According to optB88-vdW//r2SCAN+rVV10, the reaction Cl* + Hf(OtBu)4 → OtBu* + HfCl(OtBu)3 (Hf(OtBu)4 = tetrakis(tert-butoxo)hafnium) on chlorinated monoclinic HfO2(-111) surface with 2.3 terminal and 6.9 bridging Cl atoms per nm² (1.31 nm² periodic slab model) (remark: not checked against measurements; includes the strain of a crowded layer) has a reaction energy (from the separated reactants to the adsorbed products) of -1.39 eV, a reaction energy (from the separated reactants to the separated products) of -0.45 eV and a desorption energy of the gaseous product of 0.94 eV.